First-principles data

| Formula | Symmetry | System | Method | Remark | Result |
|---|---|---|---|---|---|
| gallium–gold neutral-atom pair in isolation | - | lowest electronic state found, the interaction energy over the bare nuclei's repulsion | scalar-relativistic r²SCAN | not checked against measurements | screening function at r = 1.4 Å 0.00115; screening function at r = 1.5 Å 0.000718; screening function at r = 1.6 Å 0.000416; screening function at r = 1.8 Å 5.3e-05; screening function at r = 2 Å -0.000123; screening function at r = 2.2 Å -0.000204 |
| C interstitial at the asymmetric Σ75 (3 -4 0)/(2 -11 10) grain boundary in fcc Cu (misorientation 52.2°) | - | site ranked 24 of 70 from the most stable by a learned potential, 1.04 solute atoms per nm² | r²SCAN | - | min. C-Cu interatomic distance, d_min 1.94 Å; QTAIM (Bader) atomic charge of the C solute -1.02 e; volume of the Voronoi polyhedron around the C solute 7.7 Å^3 |
| amorphous SiO2 surface with an OH density of 4.1 nm⁻² | - | reaction O-H* + Ru(dmbd)(CO)3 → O-Ru(CO)3(dmbd·H)* (Ru(dmbd)(CO)3 = tricarbonyl(2,3-dimethylbutadiene)ruthenium) at a full inhibitor layer of (dimethylamino)trimethylsilane (bound by SiMe3(NMe2) + H* → SiC3H9* + C2H7N; 2.8 per nm²), 1.45 nm² cell, gas at 10 Pa | transition-state theory on ωB97M-V//r²SCAN+rVV10 | not checked against measurements; a higher saddle may lie on the way; one patch of a glass that a learned potential made; the slab has a lower form; with estimated vibrations | log10(net TOF / s⁻¹) at 150 °C, without competing reactions -39.6; log10(net TOF / s⁻¹) at 250 °C, without competing reactions -32.7; log10(net TOF / s⁻¹) at 350 °C, without competing reactions -28.2 |
| C | Fd-3m | substitutional oxygen next to substitutional oxygen, charge -2, atom: C with 1 O at 1.36 Å and 3 C at 1.51 to 1.58 Å, 1.4 Å from the defect | PBEsol ΔSCF on r²SCAN geometries | such values missed their lab check | ΔEB(C 1s) relative to the perfect crystal -0.25 eV |
| InGaZnO4 with an amorphous structure | - | In atom (bonded to 6 O; to 5 O without the defect; 3.64 Å from the defect) at interstitial H (charge +1; as a hydroxyl; nearest metals Zn at 2.3 Å, Zn at 2.3 Å, Zn at 2.5 Å, In at 2.6 Å and Ga at 2.9 Å) | r²SCAN | not checked against measurements; a learned potential made the glass; without the cell's charged background, about 0.2 eV higher per unit of positive charge; with the core hole its sign may differ | In 1s XPS binding energy shift (initial-state approximation) referenced to the mean of all In sites in the defect-free film 0.41 eV; In 1s BE shift (initial state only, same atom, defective minus pristine) 0.11 eV |
| MoSi2 | I4/mmm | freestanding 1.81 nm thick membrane with (110) surface orientation, made, 8 atomic layers, with 5.6 N atoms/nm² adsorbed in an ordered layer on the top face, 300 K, current along [1-10] | r²SCAN | not checked against measurements | conductance per unit width in the ballistic limit (Fermi energy shifted by -0.2 eV) 3.39 G₀/nm; conductance per unit width in the ballistic limit (Fermi energy shifted by -0.1 eV) 3.55 G₀/nm; conductance per unit width in the ballistic limit (Fermi energy shifted by +0.1 eV) 5.84 G₀/nm; conductance per unit width in the ballistic limit (Fermi energy shifted by +0.2 eV) 5.85 G₀/nm |
| distorted form of the adsorbate-free c-TaN(100) surface | - | O atom (bonded to Ta of the surface) of reacted N2O (split into N2 (on Ta) and O (on Ta)), coverage 0.65 per nm² | PBEsol ΔSCF on r²SCAN+rVV10 geometries | its lab check passed, but had no case like this; the thin slab distorts; the surface is metastable, as it has a lower form; the slab is probably too thin, so it may be 0.4 eV off; other products may be lower | binding energy Eb of the oxygen 1s level with respect to the Fermi energy after calibration to one experimental line 530.10 eV |
| the aqueous cleavage of the Si-Ge bond of Si(OH)3-GeH3 (a cluster model of SiGe) by OH⁻ | - | 3 further explicit waters, etchant at 1 mol/L, associative path | ωB97M-V/SMD//B3LYP-D4 | this method missed its lab check | relative Gibbs energy of the pre-reactive complex (25 °C, separated reactants as zero) -15.6 kJ mol⁻¹; G_rel of the Si–O bond-forming, H-transfer transition state TS1 (25 °C, zero at separated reactants) 35.8 kJ mol⁻¹; relative free energy ΔG of the adduct IM1 at 25 °C (separated reactants taken as zero) 1.8 kJ mol⁻¹; G(TS2) − G(separated reactants) for the Si–Ge bond-breaking step at 25 °C 1.9 kJ mol⁻¹; ΔG(IM2) relative to isolated reactants (bond cleaved, new group on central atom, T = 25 °C) -46.3 kJ mol⁻¹; TS3 free energy referenced to the free reactants (H transfer, 25 °C) -26.5 kJ mol⁻¹ |
| an adatom of Pd on free-standing monolayer PdSe2 (pentagonal) | - | - | HSE | not checked against measurements | binding energy of the free neutral atom to the sheet (positive if bound) 1.88 eV |
| sp²-bonded amorphous BN | - | reaction B-N + HF → B-F + H-N of one molecule with one B-N bond, at one 1.46 Å bond picked for a low transition state, with the attacked B bonded to 3 N, and the leaving N to 3 B at angles of 95° and 139° to the bond, before the molecule comes | r²SCAN+rVV10 | the glass is a bond-switching model | q_Bader(attacked B) 2.28 e; AIM charge on the departing nitrogen atom -2.28 e |
| amorphous AlOF model | - | reaction AlCl* + 2 F* → Al vacancy + AlF2Cl(g) at a top Al atom (originally bonded to 4 F and 2 O), in a rebuilt form of the surface, 1.39 nm² cell | HSE06-D3(BJ)//r²SCAN+rVV10 | not checked against measurements; one site of one small amorphous model | energy to desorb the etch product 5.32 eV |
| InGaZnO4 (space group R3m) doped with 1.4×10²¹ cm⁻³ Al on 11.1% of the Zn sites | - | crystal with Ga and Zn in separate layers, periodic array of neutral dopants, at the undoped r2SCAN lattice, no spin-orbit coupling | r²SCAN | the same calculation in HSE06 missed its lab check | Fermi level with the valence band maximum set to zero 3.171 eV; doping-induced increase in optical bandgap 1.435 eV; electron optical mass 0.469 m₀; Drude plasma frequency 2.00 eV |
| MoS2/WS2/WS2 trilayer with AbA BaB AcA stacking (bottom to top) | - | sites lettered from the bottom, anions in capitals, strained to a common lattice | HSE06 on r²SCAN+rVV10 geometries | not checked against measurements | layer 2 character of the conduction-band minimum (bottom layer = 1) 0.00 %; layer 3 character of the conduction-band minimum (bottom layer = 1) 0.00 % |
| oxygen–niobium neutral-atom pair in isolation | - | lowest electronic state found, head-on collision, by centre-of-mass energy | scalar-relativistic CCSD(T) | not checked against measurements | minimum approach distance at an energy of 1 eV 1.271 Å; minimum approach distance at an energy of 3 eV 1.239 Å; minimum approach distance at an energy of 10 eV 1.156 Å; minimum approach distance at an energy of 30 eV 1.020 Å; minimum approach distance at an energy of 100 eV 0.829 Å; minimum approach distance at an energy of 300 eV 0.644 Å |
| amorphous In-Ga-Zn oxide (In:Ga:Zn = 1:1:2) | - | O atom (bonded to 1 In, 1 Ga and 1 Zn; 3.18 Å from the defect) at interstitial H (charge -1; as a hydroxyl; nearest metals Ga at 2.5 Å, Zn at 2.8 Å, In at 2.9 Å, Ga at 3.0 Å and Zn at 3.3 Å) | r²SCAN | such values missed their lab check; a learned potential made the glass; metals trap two of the electrons, and in HSE06 such forms are almost never as stable as charge +1; includes a lasting rearrangement of the glass | nuclear quadrupole coupling constant C_Q of ¹⁷O 3.98 MHz; asymmetry parameter η of the electric field gradient tensor 0.80 |
| reaction Co(CH3NC(CH3)NCH2)(Me-amd)* → Co(Me-amd)* + CH3NC(CH3)NCH2* on Co(0001) | - | Me-amd: N,N'-dimethylacetamidinate | harmonic transition-state theory on optB88-vdW//rev-vdW-DF2 | the same calculation in rev-vdW-DF2 missed its lab check on barriers | log10(kf/s⁻¹) at 200 °C 4.9; log10(kf/s⁻¹) at 300 °C 6.6; log10(kf/s⁻¹) at 400 °C 7.7; lg(k_rev/s⁻¹) at 300 °C, site-normalised, unit coverages 4.2 |